formula & case & functional & remark & effective correlation energy U [eV] \\
\hline
O interstitial in amorphous InGaZnO$_{4}$ (cooling rate 270 K/ps) & at a site where it rests at charge 0 as a peroxide ion, with O bonded to In at 2.18 Å, In at 2.21 Å, and O bonded to In at 2.11 Å & r2SCAN & a learned potential made the glass; not checked against measurements, and a related check on crystals missed; a single hole may be bound too weakly; one site in one model & -0.63 \\